Relaxed structures from a DFT study of SiH3Cl adsorbed on Si-terminated MnP-type RhSi(011) (axes b < a < c) precovered with 12.6 Si per nm²

They can include metastable forms and reference structures, such as a clean host or a free molecule. Learned potentials proposed many of the starting structures, and made any amorphous part.

A slab (ClH3Rh48Si69), relaxed in rev-vdW-DF2 with the first 48 atoms held:
121
Lattice="13.2151 0 0 -5.5688 11.9845 0 0 0 27.5" pbc="T T F"
Si 12.645 1.027 6
Si 5.431 1.414 6
Si 7.949 4.023 6
Si 0.735 4.41 6
Si 3.253 7.019 6
Si 9.255 7.406 6
Si -1.443 10.016 6
Si 4.559 10.403 6
Rh 10.353 0.718 6.726
Rh 1.421 2.201 6.726
Rh 5.657 3.714 6.726
Rh 9.94 5.197 6.726
Rh 0.961 6.71 6.726
Rh 5.244 8.194 6.726
Rh -3.735 9.707 6.726
Rh 0.548 11.19 6.726
Rh 3.475 0.243 6.992
Rh 7.711 1.756 6.992
Rh -1.221 3.239 6.992
Rh 3.015 4.752 6.992
Rh 7.298 6.235 6.992
Rh -1.681 7.748 6.992
Rh 2.602 9.231 6.992
Rh 6.838 10.744 6.992
Si 3.701 2.543 7.718
Si 9.702 2.93 7.718
Si -0.995 5.539 7.718
Si 5.006 5.926 7.718
Si 7.524 8.535 7.718
Si 0.31 8.922 7.718
Si 2.828 11.531 7.718
Si -4.386 11.918 7.718
Si 0.161 2.173 8.795
Si 6.162 2.559 8.795
Si 8.68 5.169 8.795
Si 1.466 5.556 8.795
Si 3.984 8.165 8.795
Si -3.23 8.552 8.795
Si -0.712 11.161 8.795
Si 5.289 11.548 8.795
Rh 6.848 0.35 9.521
Rh 11.084 1.863 9.521
Rh 2.152 3.346 9.521
Rh 6.388 4.859 9.521
Rh -2.544 6.343 9.521
Rh 1.692 7.856 9.521
Rh 5.975 9.339 9.521
Rh -3.004 10.852 9.521
Rh 4.213 1.4 9.785
Rh 8.453 2.929 9.818
Rh -0.474 4.404 9.803
Rh 3.763 5.916 9.818
Rh 8.057 7.401 9.791
Rh -0.949 8.912 9.787
Rh 3.342 10.389 9.769
Rh 7.59 11.932 9.763
Si 9.101 0.704 10.537
Si 1.941 1.083 10.518
Si 4.446 3.689 10.527
Si 10.451 4.092 10.489
Si -0.29 6.719 10.512
Si 5.807 7.052 10.499
Si 8.249 9.716 10.464
Si 1.072 10.064 10.479
Si 4.744 9.382 11.547
Si 5.619 0.391 11.581
Si 11.617 0.797 11.57
Si 0.943 3.389 11.597
Si 9.441 6.373 11.632
Si 2.237 6.764 11.571
Si -2.486 9.75 11.605
Si 6.937 3.81 11.665
Rh 6.766 10.614 12.234
Rh 3.322 0.104 12.385
Rh 7.623 1.554 12.408
Rh -1.371 3.054 12.369
Rh 2.915 4.556 12.436
Rh 7.155 6.118 12.443
Rh -1.78 7.544 12.408
Rh 2.486 9.082 12.361
Rh 4.484 7.058 12.543
Rh 8.732 8.559 12.529
Rh -0.229 10.052 12.458
Rh 0.682 1.126 12.639
Rh 4.983 2.586 12.612
Rh 9.203 4.064 12.558
Rh 0.267 5.563 12.582
Rh 4.099 11.541 12.637
Si 1.703 11.284 13.248
Si 2.654 2.348 13.346
Si 5.216 4.842 13.339
Si -2.055 5.328 13.339
Si 0.55 7.918 13.298
Si 6.392 8.398 13.261
Si -4.158 10.847 13.28
Si 9.973 1.823 13.367
Si -0.547 2.219 14.416
Si 1.89 5.517 14.39
Si 5.591 10.415 14.389
Si 3.073 7.693 14.474
Si 6.486 1.429 14.553
Si -1.933 11.213 14.631
Si 3.247 10.059 14.736
Si 7.362 11.893 14.832
Si 9.024 4.877 14.863
Si 7.611 6.776 14.87
Si -2.005 7.739 14.874
Si 4.129 1.503 15.001
Si 8.53 2.582 15.028
Si -0.206 4.495 14.956
Si 5.202 6.472 15.018
Si 9.045 8.614 15
Si -0.326 9.497 15.018
Si 1.376 11.157 15.79
Si -2.127 5.581 15.904
Si -3.994 10.783 15.877
H 1.337 2.282 16.922
Cl 3.423 4.198 17.602
Si 2.303 2.502 18.033
H 3.223 1.342 18.173
H 1.579 2.762 19.307

A slab (ClH3Rh48Si69), relaxed in rev-vdW-DF2 with the first 48 atoms held:
121
Lattice="13.2151 0 0 -5.5688 11.9845 0 0 0 27.5" pbc="T T F"
Si 12.645 1.027 6
Si 5.431 1.414 6
Si 7.949 4.023 6
Si 0.735 4.41 6
Si 3.253 7.019 6
Si 9.255 7.406 6
Si -1.443 10.016 6
Si 4.559 10.403 6
Rh 10.353 0.718 6.726
Rh 1.421 2.201 6.726
Rh 5.657 3.714 6.726
Rh 9.94 5.197 6.726
Rh 0.961 6.71 6.726
Rh 5.244 8.194 6.726
Rh -3.735 9.707 6.726
Rh 0.548 11.19 6.726
Rh 3.475 0.243 6.992
Rh 7.711 1.756 6.992
Rh -1.221 3.239 6.992
Rh 3.015 4.752 6.992
Rh 7.298 6.235 6.992
Rh -1.681 7.748 6.992
Rh 2.602 9.231 6.992
Rh 6.838 10.744 6.992
Si 3.701 2.543 7.718
Si 9.702 2.93 7.718
Si -0.995 5.539 7.718
Si 5.006 5.926 7.718
Si 7.524 8.535 7.718
Si 0.31 8.922 7.718
Si 2.828 11.531 7.718
Si -4.386 11.918 7.718
Si 0.161 2.173 8.795
Si 6.162 2.559 8.795
Si 8.68 5.169 8.795
Si 1.466 5.556 8.795
Si 3.984 8.165 8.795
Si -3.23 8.552 8.795
Si -0.712 11.161 8.795
Si 5.289 11.548 8.795
Rh 6.848 0.35 9.521
Rh 11.084 1.863 9.521
Rh 2.152 3.346 9.521
Rh 6.388 4.859 9.521
Rh -2.544 6.343 9.521
Rh 1.692 7.856 9.521
Rh 5.975 9.339 9.521
Rh -3.004 10.852 9.521
Rh 4.213 1.4 9.786
Rh 8.453 2.929 9.815
Rh -0.473 4.404 9.801
Rh 3.762 5.915 9.814
Rh 8.056 7.401 9.789
Rh -0.949 8.911 9.787
Rh 3.343 10.389 9.768
Rh 7.59 11.931 9.762
Si 9.101 0.704 10.538
Si 1.94 1.081 10.516
Si 4.447 3.689 10.527
Si 10.451 4.092 10.487
Si -0.29 6.717 10.517
Si 5.804 7.053 10.5
Si 8.249 9.716 10.465
Si 1.072 10.065 10.476
Si 4.744 9.381 11.547
Si 5.615 0.389 11.58
Si 11.618 0.796 11.569
Si 0.942 3.387 11.599
Si 9.44 6.372 11.631
Si 2.235 6.761 11.572
Si -2.487 9.749 11.605
Si 6.936 3.806 11.663
Rh 6.767 10.614 12.235
Rh 3.318 0.097 12.382
Rh 7.623 1.554 12.403
Rh -1.371 3.056 12.362
Rh 2.915 4.549 12.425
Rh 7.152 6.115 12.439
Rh -1.78 7.545 12.407
Rh 2.484 9.084 12.354
Rh 4.482 7.056 12.545
Rh 8.732 8.556 12.528
Rh -0.23 10.052 12.456
Rh 0.68 1.126 12.633
Rh 4.98 2.58 12.615
Rh 9.202 4.064 12.555
Rh 0.27 5.563 12.593
Rh 4.1 11.543 12.64
Si 1.701 11.288 13.242
Si 2.658 2.34 13.348
Si 5.213 4.84 13.337
Si -2.057 5.328 13.336
Si 0.55 7.918 13.302
Si 6.391 8.395 13.256
Si -4.159 10.845 13.283
Si 9.98 1.822 13.374
Si -0.565 2.207 14.414
Si 1.903 5.488 14.402
Si 5.589 10.403 14.387
Si 6.462 1.432 14.547
Si 3.059 7.686 14.468
Si -1.941 11.244 14.644
Si 3.239 10.05 14.719
Si 7.355 11.884 14.825
Si 9.023 4.888 14.861
Si 7.604 6.783 14.866
Si -2.002 7.74 14.874
Si 8.501 2.602 14.981
Si -0.213 4.481 14.953
Si 5.19 6.464 15.025
Si 9.047 8.616 15
Si -0.341 9.516 15.012
Si 4.111 1.539 15.063
Si 1.374 11.155 15.784
Si -2.127 5.578 15.901
Si -4.002 10.786 15.876
H 10.165 0.139 16.672
Si 9.959 0.865 17.954
H 8.646 1.564 17.971
Cl 11.46 2.293 18.112
H 4.516 11.921 19.11

A slab (ClH3Rh48Si69), relaxed in rev-vdW-DF2 with the first 48 atoms held:
121
Lattice="13.2151 0 0 -5.5688 11.9845 0 0 0 27.5" pbc="T T F"
Si 12.645 1.027 6
Si 5.431 1.414 6
Si 7.949 4.023 6
Si 0.735 4.41 6
Si 3.253 7.019 6
Si 9.255 7.406 6
Si -1.443 10.016 6
Si 4.559 10.403 6
Rh 10.353 0.718 6.726
Rh 1.421 2.201 6.726
Rh 5.657 3.714 6.726
Rh 9.94 5.197 6.726
Rh 0.961 6.71 6.726
Rh 5.244 8.194 6.726
Rh -3.735 9.707 6.726
Rh 0.548 11.19 6.726
Rh 3.475 0.243 6.992
Rh 7.711 1.756 6.992
Rh -1.221 3.239 6.992
Rh 3.015 4.752 6.992
Rh 7.298 6.235 6.992
Rh -1.681 7.748 6.992
Rh 2.602 9.231 6.992
Rh 6.838 10.744 6.992
Si 3.701 2.543 7.718
Si 9.702 2.93 7.718
Si -0.995 5.539 7.718
Si 5.006 5.926 7.718
Si 7.524 8.535 7.718
Si 0.31 8.922 7.718
Si 2.828 11.531 7.718
Si -4.386 11.918 7.718
Si 0.161 2.173 8.795
Si 6.162 2.559 8.795
Si 8.68 5.169 8.795
Si 1.466 5.556 8.795
Si 3.984 8.165 8.795
Si -3.23 8.552 8.795
Si -0.712 11.161 8.795
Si 5.289 11.548 8.795
Rh 6.848 0.35 9.521
Rh 11.084 1.863 9.521
Rh 2.152 3.346 9.521
Rh 6.388 4.859 9.521
Rh -2.544 6.343 9.521
Rh 1.692 7.856 9.521
Rh 5.975 9.339 9.521
Rh -3.004 10.852 9.521
Rh 4.213 1.4 9.786
Rh 8.453 2.929 9.816
Rh -0.473 4.405 9.803
Rh 3.763 5.916 9.818
Rh 8.057 7.401 9.79
Rh -0.949 8.912 9.787
Rh 3.342 10.389 9.768
Rh 7.59 11.931 9.762
Si 9.101 0.704 10.536
Si 1.941 1.082 10.519
Si 4.446 3.689 10.527
Si 10.451 4.092 10.488
Si -0.291 6.72 10.512
Si 5.806 7.052 10.499
Si 8.25 9.716 10.464
Si 1.072 10.065 10.478
Si 4.744 9.382 11.546
Si 5.617 0.39 11.581
Si 11.618 0.796 11.57
Si 0.943 3.387 11.599
Si 9.441 6.373 11.632
Si 2.237 6.763 11.57
Si -2.487 9.751 11.606
Si 6.937 3.808 11.664
Rh 6.766 10.613 12.231
Rh 3.321 0.1 12.387
Rh 7.624 1.554 12.405
Rh -1.373 3.051 12.367
Rh 2.916 4.555 12.435
Rh 7.154 6.115 12.44
Rh -1.78 7.545 12.408
Rh 2.485 9.082 12.359
Rh 4.485 7.058 12.545
Rh 8.731 8.557 12.529
Rh -0.228 10.053 12.456
Rh 0.682 1.126 12.64
Rh 4.982 2.582 12.612
Rh 9.203 4.065 12.558
Rh 0.267 5.562 12.582
Rh 4.099 11.541 12.635
Si 1.703 11.285 13.247
Si 5.215 4.841 13.338
Si -2.053 5.326 13.339
Si 0.548 7.919 13.297
Si 6.391 8.401 13.261
Si -4.16 10.845 13.286
Si 9.973 1.823 13.366
Si 2.658 2.345 13.351
Si -0.541 2.222 14.415
Si 1.888 5.521 14.387
Si 5.593 10.421 14.388
Si 6.477 1.434 14.547
Si 3.07 7.699 14.471
Si -1.938 11.228 14.642
Si 3.248 10.063 14.735
Si 7.363 11.898 14.843
Si 9.027 4.877 14.864
Si 7.617 6.779 14.863
Si -2.002 7.742 14.874
Si 4.124 1.518 15.034
Si 8.526 2.582 15.022
Si -0.202 4.492 14.964
Si 5.205 6.478 15.014
Si 9.049 8.619 14.999
Si -0.332 9.509 15.015
Si 1.374 11.162 15.787
Si -2.124 5.582 15.903
Si -3.996 10.785 15.883
H 3.353 4.395 16.826
Cl 1.391 2.444 17.741
Si 3.1 3.585 18.05
H 4.236 2.666 18.325
H 2.836 4.47 19.217

A slab (ClH3Rh48Si69), relaxed in rev-vdW-DF2 with the first 48 atoms held:
121
Lattice="13.2151 0 0 -5.5688 11.9845 0 0 0 27.5" pbc="T T F"
Si 12.645 1.027 6
Si 5.431 1.414 6
Si 7.949 4.023 6
Si 0.735 4.41 6
Si 3.253 7.019 6
Si 9.255 7.406 6
Si -1.443 10.016 6
Si 4.559 10.403 6
Rh 10.353 0.718 6.726
Rh 1.421 2.201 6.726
Rh 5.657 3.714 6.726
Rh 9.94 5.197 6.726
Rh 0.961 6.71 6.726
Rh 5.244 8.194 6.726
Rh -3.735 9.707 6.726
Rh 0.548 11.19 6.726
Rh 3.475 0.243 6.992
Rh 7.711 1.756 6.992
Rh -1.221 3.239 6.992
Rh 3.015 4.752 6.992
Rh 7.298 6.235 6.992
Rh -1.681 7.748 6.992
Rh 2.602 9.231 6.992
Rh 6.838 10.744 6.992
Si 3.701 2.543 7.718
Si 9.702 2.93 7.718
Si -0.995 5.539 7.718
Si 5.006 5.926 7.718
Si 7.524 8.535 7.718
Si 0.31 8.922 7.718
Si 2.828 11.531 7.718
Si -4.386 11.918 7.718
Si 0.161 2.173 8.795
Si 6.162 2.559 8.795
Si 8.68 5.169 8.795
Si 1.466 5.556 8.795
Si 3.984 8.165 8.795
Si -3.23 8.552 8.795
Si -0.712 11.161 8.795
Si 5.289 11.548 8.795
Rh 6.848 0.35 9.521
Rh 11.084 1.863 9.521
Rh 2.152 3.346 9.521
Rh 6.388 4.859 9.521
Rh -2.544 6.343 9.521
Rh 1.692 7.856 9.521
Rh 5.975 9.339 9.521
Rh -3.004 10.852 9.521
Rh 4.213 1.4 9.785
Rh 8.453 2.929 9.818
Rh -0.474 4.404 9.803
Rh 3.763 5.916 9.818
Rh 8.057 7.401 9.791
Rh -0.949 8.912 9.787
Rh 3.342 10.389 9.768
Rh 7.59 11.932 9.763
Si 9.101 0.704 10.537
Si 1.941 1.083 10.518
Si 4.446 3.689 10.528
Si 10.451 4.092 10.489
Si -0.29 6.719 10.512
Si 5.807 7.052 10.499
Si 8.249 9.716 10.465
Si 1.072 10.065 10.479
Si 4.745 9.382 11.547
Si 5.619 0.391 11.581
Si 11.617 0.797 11.571
Si 0.943 3.389 11.597
Si 9.441 6.374 11.632
Si 2.237 6.764 11.571
Si -2.486 9.75 11.605
Si 6.938 3.81 11.665
Rh 6.766 10.614 12.234
Rh 3.323 0.104 12.385
Rh 7.623 1.554 12.407
Rh -1.371 3.054 12.37
Rh 2.916 4.556 12.436
Rh 7.155 6.118 12.443
Rh -1.78 7.545 12.408
Rh 2.486 9.083 12.361
Rh 4.485 7.058 12.542
Rh 8.733 8.559 12.53
Rh -0.229 10.053 12.458
Rh 0.682 1.126 12.639
Rh 4.983 2.586 12.612
Rh 9.204 4.065 12.558
Rh 0.267 5.564 12.582
Rh 4.099 11.542 12.637
Si 1.703 11.284 13.248
Si 2.654 2.348 13.347
Si 5.216 4.843 13.339
Si -2.054 5.328 13.339
Si 0.55 7.918 13.298
Si 6.392 8.399 13.261
Si -4.158 10.847 13.281
Si 9.973 1.824 13.367
Si -0.544 2.22 14.416
Si 1.89 5.519 14.39
Si 5.592 10.417 14.389
Si 3.073 7.695 14.474
Si 6.486 1.43 14.553
Si -1.932 11.214 14.632
Si 3.248 10.06 14.736
Si 7.363 11.895 14.834
Si 9.025 4.876 14.864
Si 7.613 6.776 14.869
Si -2.005 7.74 14.874
Si 4.129 1.504 15.003
Si 8.531 2.582 15.03
Si -0.204 4.496 14.957
Si 5.204 6.475 15.016
Si 9.045 8.615 15.001
Si -0.326 9.498 15.018
Si 1.376 11.158 15.79
Si -2.126 5.582 15.905
Si -3.993 10.784 15.878
H 1.343 2.323 16.948
Cl 3.45 4.23 17.592
Si 2.323 2.544 18.047
H 3.236 1.379 18.184
H 1.615 2.819 19.326

A slab (ClH3Rh48Si69), relaxed in rev-vdW-DF2 with the first 48 atoms held:
121
Lattice="13.2151 0 0 -5.5688 11.9845 0 0 0 27.5" pbc="T T F"
Si 12.645 1.027 6
Si 5.431 1.414 6
Si 7.949 4.023 6
Si 0.735 4.41 6
Si 3.253 7.019 6
Si 9.255 7.406 6
Si -1.443 10.016 6
Si 4.559 10.403 6
Rh 10.353 0.718 6.726
Rh 1.421 2.201 6.726
Rh 5.657 3.714 6.726
Rh 9.94 5.197 6.726
Rh 0.961 6.71 6.726
Rh 5.244 8.194 6.726
Rh -3.735 9.707 6.726
Rh 0.548 11.19 6.726
Rh 3.475 0.243 6.992
Rh 7.711 1.756 6.992
Rh -1.221 3.239 6.992
Rh 3.015 4.752 6.992
Rh 7.298 6.235 6.992
Rh -1.681 7.748 6.992
Rh 2.602 9.231 6.992
Rh 6.838 10.744 6.992
Si 3.701 2.543 7.718
Si 9.702 2.93 7.718
Si -0.995 5.539 7.718
Si 5.006 5.926 7.718
Si 7.524 8.535 7.718
Si 0.31 8.922 7.718
Si 2.828 11.531 7.718
Si -4.386 11.918 7.718
Si 0.161 2.173 8.795
Si 6.162 2.559 8.795
Si 8.68 5.169 8.795
Si 1.466 5.556 8.795
Si 3.984 8.165 8.795
Si -3.23 8.552 8.795
Si -0.712 11.161 8.795
Si 5.289 11.548 8.795
Rh 6.848 0.35 9.521
Rh 11.084 1.863 9.521
Rh 2.152 3.346 9.521
Rh 6.388 4.859 9.521
Rh -2.544 6.343 9.521
Rh 1.692 7.856 9.521
Rh 5.975 9.339 9.521
Rh -3.004 10.852 9.521
Rh 4.213 1.4 9.785
Rh 8.452 2.929 9.815
Rh -0.474 4.404 9.803
Rh 3.762 5.916 9.815
Rh 8.056 7.4 9.79
Rh -0.949 8.911 9.786
Rh 3.344 10.39 9.767
Rh 7.59 11.931 9.763
Si 9.101 0.705 10.536
Si 1.94 1.082 10.517
Si 4.447 3.689 10.527
Si 10.451 4.091 10.488
Si -0.289 6.717 10.515
Si 5.805 7.052 10.502
Si 8.248 9.716 10.465
Si 1.073 10.065 10.475
Si 4.745 9.38 11.547
Si 5.616 0.39 11.58
Si 11.617 0.797 11.572
Si 0.942 3.387 11.6
Si 9.438 6.372 11.631
Si 2.237 6.763 11.572
Si -2.488 9.748 11.604
Si 6.935 3.808 11.664
Rh 6.766 10.613 12.235
Rh 3.317 0.098 12.379
Rh 7.622 1.555 12.404
Rh -1.371 3.055 12.373
Rh 2.915 4.551 12.426
Rh 7.153 6.115 12.444
Rh -1.781 7.542 12.402
Rh 2.484 9.085 12.352
Rh 4.483 7.059 12.546
Rh 8.731 8.557 12.529
Rh -0.23 10.053 12.451
Rh 0.68 1.125 12.636
Rh 4.98 2.582 12.616
Rh 9.201 4.064 12.555
Rh 0.271 5.564 12.591
Rh 4.098 11.541 12.634
Si 1.701 11.286 13.244
Si 2.659 2.341 13.35
Si 5.211 4.841 13.34
Si -2.057 5.327 13.335
Si 0.552 7.918 13.299
Si 6.39 8.399 13.263
Si -4.16 10.846 13.284
Si 9.971 1.823 13.367
Si -0.543 2.214 14.418
Si 1.906 5.5 14.401
Si 5.587 10.415 14.388
Si 6.468 1.434 14.547
Si 3.059 7.696 14.469
Si -1.939 11.243 14.639
Si 3.241 10.058 14.732
Si 7.358 11.889 14.837
Si 9.02 4.879 14.859
Si 7.605 6.778 14.872
Si -2 7.741 14.865
Si 8.518 2.583 15.017
Si -0.205 4.49 14.955
Si 5.188 6.469 15.026
Si 9.047 8.613 15
Si -0.337 9.518 14.999
Si 4.115 1.537 15.061
Si 1.368 11.157 15.784
Si -2.126 5.582 15.895
Si -3.997 10.782 15.877
Cl 0.84 7.564 17.872
H -2.021 8.057 18.068
H -0.612 10.049 18.296
Si -0.771 8.614 18.656
H -0.756 8.43 20.131
